AlF* on Mo(321), surface cell area 1.11 nm²
functional: rev-vdW-DF2
remark: lies above a mixture of thinner and denser layers in rev-vdW-DF2
Φ at 3.6 adsorbates per nm²: 4.75 eV
average Bader charge per adsorbate at a coverage of 3.6 nm⁻²: 0.25 e
Φ at 7.2 adsorbates per nm²: 5.73 eV
average Bader charge per adsorbate at a coverage of 7.2 nm⁻²: 0.33 e
Φ at 9.0 adsorbates per nm²: 5.23 eV
average Bader charge per adsorbate at a coverage of 9.0 nm⁻²: 0.30 e

a-In-Zn-O (cation ratio In:Zn = 1:5), In atom (neighbours O at 2.06, 2.08, 2.10, 2.16 and 2.18 Å; nearest metal Zn at 2.90 Å; 2.93 Å from the defect) at an O vacancy (charge +2; the missing O was bonded to 3 In; nearest metals In at 2.1 Å, In at 2.3 Å, In at 2.9 Å, Zn at 2.9 Å and Zn at 3.1 Å)
functional: LAK on r2SCAN geometries
remark: such values missed their lab check, which had only other elements; a learned potential made the glass; includes a lasting rearrangement of the glass
¹¹⁵In C_Q: 310 MHz
electric field gradient asymmetry parameter: 0.61